We ran optB88-vdW on the barium aluminum germanide BaAl2Ge2 (space group Fmmm, No. 69) and found that its density of states within about 0.4 eV of the Fermi energy is 0.225 states/eV per atom.